First-principles data

| Compound | Method | Remark | 0 K thermochemical limit for the reaction [eV] |
|---|---|---|---|
| dissociative (e,2e) reaction of gas-phase GaHFCl leading to neutral GaHF and the Cl⁺ ion | ωB97M-V//ωB97X-D3(BJ) | not checked against measurements | 17.31 |